DFT results

gamma-TiAl in P4/mmm, Sb substituting for Ti, 1 in 16 by DFT (PBEsol) -> mean density of states in a window of roughly ±0.4 eV centred on E$_{F}$ 0.813 states/eV per atom
Cr$_{12}$Ir$_{3}$Rh in Fm$\bar{3}$ by DFT (PBEsol) -> average volume per atom 12.1 Å3/atom
Mn$_{5}$B$_{2}$Ge in I4/mcm by DFT (r2SCAN) -> total magnetic moment per atom 1.34 μ_B/atom
Rb$_{2}$CrH$_{5}$ in P4/mmm by DFT (PBEsol) (remark: not the ground state) -> highest spin magnetic moment among all atomic sites 2.269 μ_B
IrPd$_{3}$Al$_{4}$ in R3, point defect $\mathrm{Ga_{Al}}$ (next to 6 Al, 2 Ir and 5 Pd), 1 out of 16 by DFT (LDA) -> mean density of states in a window of roughly ±0.4 eV centred on E$_{F}$ 0.382 states/eV per atom
W$_{3}$Si$_{5}$C$_{8}$ in Pm by DFT (PBEsol) -> mean density of states in a window of roughly ±0.4 eV centred on E$_{F}$ 0.362 states/eV per atom
Ru$_{6}$CoAg in P4/mmm by optB88-vdW -> mean density of states in a window of roughly ±0.4 eV centred on E$_{F}$ 1.341 states/eV per atom
ZrPtSe$_{2}$Te$_{2}$ in P3m1, point defect $\mathrm{Sb_{Se}}$ (next to 3 Zr), 1 out of 8 by HSE06+D3(BJ) -> ΔE$_{sub}$ 1.84 eV
Zr$_{2}$TiAl$_{3}$ (10$\bar{1}$0) in P6$_{3}$/mmc, 14.0 Å slab by EAM (force field) -> surface energy γ 1.17 J m-2
ScMo$_{5}$ (100) in Cmmm, 11.1 Å slab by HISS (remark: doubtful: it includes the strain energy of another functional's geometry) -> surface energy γ 2.78 J m-2
ordered Cd$_{0.2}$Hg$_{0.6}$Zn$_{0.2}$Se in Imm2 by PET-MAD-S 1.6 (machine-learned potential) -> average volume per atom 28.1 Å3/atom
RbBeCl3 in Cmc21 by DFT (LDA) -> electron effective mass m* 0.44 m₀
CuBSe2 in C2/m, Bi substituting for Se (4-fold site), 1 in 16 by DFT (r2SCAN) -> mean density of states in a window of roughly ±0.4 eV centred on E$_{F}$ 0.277 states/eV per atom
BaZn$_{2}$Bi$_{2}$ in I4/mmm by BLYP -> average volume per atom 31.6 Å3/atom
La$_{3}$FeC$_{3}$ (001) in Cmcm, 13.6 Å slab by hybrid DFT (HSE06) -> calculated band-gap energy 0.00 eV
Ag2TeI6 in P-31m by PET-OMat-S+D3(BJ) (machine-learned potential) -> elastic modulus C$_{11}$ 28.63 GPa, elastic modulus C$_{12}$ 10.06 GPa, elastic modulus C$_{13}$ 4.47 GPa, elastic modulus C$_{33}$ 15.38 GPa, elastic modulus C$_{44}$ -0.15 GPa
Al2PN in Cm, (010) surface, 10.4 Å film by DFT (r2SCAN) -> surface energy γ 1.07 J m-2
Y$_{3}$Co (001) in Pnma, 6.2 Å slab by DFT (PBEsol) -> work function φ 3.22 eV
MgZn$_{6}$O$_{7}$ in I$\bar{4}$m2, point defect $\mathrm{Fe_{Zn}}$ (site 3 of 3), 8.33% Fe doping by hybrid DFT (HSE06) -> total magnetic moment per cell 4 μ_B, highest spin magnetic moment among all atomic sites 3.424 μ_B
Zr3PtPd2Zn3 in P-62m by DFT (r2SCAN) -> calculated band-gap energy 0.00 eV
MnFeCoNi in I$\bar{4}$m2 by DFT (PBEsol) -> unit-cell edge length a 3.461 Å, cell length c 6.918 Å
HfTi$_{5}$Te$_{18}$ in P1 by HSE12s -> calculated band-gap energy 0.00 eV
CaSnAs$_{2}$O$_{8}$ in C2/m, point defect $\mathrm{V_{As}}^{×}$, 48-atom host supercell by hybrid DFT (HSE06) -> average outward displacement of the defect's nearest neighbors -0.419 Å, maximum change in position of a host atom 1.717 Å
PdNiIn$_{4}$ in Fmmm, point defect $\mathrm{Zn_{In}}$, 1 out of 16 by r2SCAN+SOC (remark: doubtful: it includes the strain energy of another functional's geometry) -> ΔE$_{sub}$ 0.20 eV
Zn6SSe5 in Pmm2, Cd substituting for Zn (site 3 of 4), 1 in 24 by DFT (PBEsol) -> ΔE$_{sub}$ 0.35 eV
MgYRh4Sb2 in R-3m, (11-20) surface, 8.9 Å film by DFT (r2SCAN) -> mean density of states in a window of roughly ±0.2 eV centred on E$_{F}$ 0.512 states/eV per atom
ScV$_{2}$AlO$_{6}$ in R3, point defect $\mathrm{H_{i}}^{×}$, 40-atom host supercell by DFT (PBEsol) -> mean density of states in a window of roughly ±0.4 eV centred on E$_{F}$ 0.434 states/eV per atom, spin polarization ratio near the Fermi energy 98.14 %, total magnetic moment per cell 17 μ_B, highest spin magnetic moment among all atomic sites 1.714 μ_B
Rb$_{2}$CaThSe$_{4}$ in P2/m by DFT (PBEsol) -> unit-cell edge length a 7.401 Å, lattice parameter b 4.338 Å, cell length c 8.231 Å
ordered Zr$_{0.75}$Ti$_{0.25}$N (100) in I4/mmm, 4.5 Å slab by DFT (PBEsol) -> surface energy γ 1.58 J m-2
Cu$_{7}$Zn$_{2}$ (10$\bar{1}$0) in P$\bar{6}$2m, 6.0 Å slab by DFT (PBEsol) -> work function φ 4.69 eV
V$_{4}$N$_{3}$ in I4/mmm by DFT (r2SCAN) -> E$_{form}$ -1.14 eV atom⁻¹
NaTaBr$_{6}$ in C2/m by vdW-DF-cx (remark: doubtful) -> electron effective mass m* 1.38 m₀